First-principles data

[SevenNet-l3i5 (machine-learned potential)] K3LiO2 in Ibam: volume = 21 Å³ per atom
[HSE12s] tantalum arsenide in I41md: volume = 17 Å³ per atom
[GFN1-xTB (tight binding)] B4N3P in Cm: volume = 7 Å³ per atom
[PBEsol] ScPdAu in I4mm: volume = 17 Å³ per atom